DFT results

PET-MAD-S 1.6 (machine-learned potential) gives a neutral Sn vacancy in Cu3Sn (P63/mmc) (24-atom cell, Cu-rich) an E_f of 1.60 eV.
DFT-LDA predicts that v_Nb^{0} (site 2 of 3) in ordered Ta0.25Nb0.75N (Pmm2) (32-site supercell, all Δμ = 0 relative to the elemental phases) (remark: doubtful: it includes the strain energy of another functional's geometry) has an E_f of 2.50 eV.
GGA-PBEsol predicts that v_O^{0} (next to 1 Nb and 1 Ti) in Ba2TiNbO6 (P4/mmm) (30-site supercell, all Δμ = 0 relative to the elemental phases) has an E_f of 6.29 eV.
DFT-LDA predicts that H_i^{0} in InGa3Te2S2 (P3m1) (32-site supercell, all Δμ = 0 relative to the elemental phases) (remark: doubtful: it includes the strain energy of another functional's geometry) has an E_f of 0.78 eV.
GGA-PBE predicts that Al_Sb^{0} (site 5 of 5) in InGa3AlSb5 (Imm2) (30-site supercell, all Δμ = 0 relative to the elemental phases) has an E_f of 1.54 eV.
GGA-PBE predicts that v_Ge^{0} (site 2 of 2) in 4H-Ge (32-site supercell, all Δμ = 0 relative to the elemental phases) (remark: doubtful) has an E_f of 2.14 eV.
MACE-MPA-0 (machine-learned potential) predicts that v_O^{0} (site 2 of 6) in NbTi3O8 (Pmm2) (24-site supercell, all Δμ = 0 relative to the elemental phases) has an E_f of 6.18 eV.
DFT-LDA gives O_i^{0} in alpha-MgCl2 (R-3m) (36-atom supercell at +2% equibiaxial strain parallel to (0001), Cl-rich growth conditions) (remark: doubtful: it includes the strain energy of another functional's geometry) an E_f of 0.08 eV.
PET-OMat-S (machine-learned potential) predicts that v_Sb^{0} in ordered In0.5Al0.5Sb (P-4m2) ((001) biaxial strain ε = +1%, 32-atom cell, relative to the pure elements) has an E_f of 2.38 eV.
r²SCAN predicts that v_Ga^{0} (site 6 of 6) in Ga6P5As (Cm) (36-site supercell, all Δμ = 0 relative to the elemental phases) (remark: doubtful: it includes the strain energy of another functional's geometry) has an E_f of 3.25 eV.
DFT-LDA gives v_Zn^{0} (site 1 of 5) in HgZn5Se6 (Pm) (24-site supercell, all Δμ = 0 relative to the elemental phases) (remark: doubtful: it includes the strain energy of another functional's geometry) an E_f of 3.27 eV.
GGA-PBE gives a neutral In vacancy in In2GaAl3As6 (C2/m) (36-atom cell, from the pure elements) (remark: doubtful: it includes the strain energy of another functional's geometry) an E_f of 0.88 eV.
GGA-PBEsol predicts that Ar_i^{0} in Zn4Se2TeS (I-42m) (32-site supercell, all Δμ = 0 relative to the elemental phases) has an E_f of 3.67 eV.
GGA-PBEsol predicts that v_Ga^{0} (site 3 of 3) in InGa3Al2N6 (P3m1) (36-site supercell, all Δμ = 0 relative to the elemental phases) (remark: doubtful) has an E_f of 7.32 eV.
MACE-MPA-0 (machine-learned potential) gives v_Se^{0} in zincblende CdSe (Se-rich environment, 32 atoms per supercell) an E_f of 2.81 eV.
MACE-MPA-0+D3(BJ) (machine-learned potential) gives v_Te^{0} (site 1 of 6) in a sheet of Bi3SbTe6 (20-site supercell, all Δμ = 0 relative to the elemental phases) an E_f of 1.18 eV.
MACE-MPA-0 (machine-learned potential) gives Mo_i^{0} in ordered Mo0.5W0.5S2 (P-6m2) ((0001) biaxial strain ε = -1%, 24-atom cell, relative to the pure elements) (remark: doubtful: it includes the strain energy of another functional's geometry) an E_f of 1.43 eV.
MACE-MPA-0 (machine-learned potential) predicts that a neutral Ti vacancy in TiNbCo4 (F-43m) (24-atom cell, from the pure elements) has an E_f of 2.80 eV.
GGA-PBEsol predicts that v_O^{0} (next to 1 Hf and 2 Si) in HfSiO4 (Cmmm) (24-site supercell, all Δμ = 0 relative to the elemental phases) has an E_f of 5.49 eV.
GGA-PBEsol gives a neutral Ti vacancy in NiTi2 (Fm-3m) (24-atom cell, Ni-rich) an E_f of 1.47 eV.
MACE-MPA-0 (machine-learned potential) gives v_Si^{0} in rutile-type SiO2 (O-rich environment, 24 atoms per supercell) an E_f of 5.13 eV.
GGA-PBEsol gives v_O^{0} (site 3 of 4) in Mg4CdZnO6 (P2/m) (24-site supercell, all Δμ = 0 relative to the elemental phases) an E_f of 6.66 eV.
PBEsol+D3(BJ) gives a neutral Te vacancy (next to 6 Sb) in BiSbTe3 (C2/m) (30-atom cell, from the pure elements) (remark: doubtful: it includes the strain energy of another functional's geometry) an E_f of 2.28 eV.
SevenNet-l3i5 (machine-learned potential) gives v_Si^{0} (4-fold site) in CoNiSi4 (R-3m) (24-site supercell, all Δμ = 0 relative to the elemental phases) an E_f of 1.16 eV.